Computed values

compound; symmetry; system; functional; remark; surface energy [J/m²]
Sr2ScO3F; P4/nmm; (100) surface, 6.0 Å film; SOGGA; doubtful: it includes the strain energy of another functional's geometry; 0.88
CsBr3; R-3m; (11-20) surface, 9.6 Å film; HSE; -; 0.06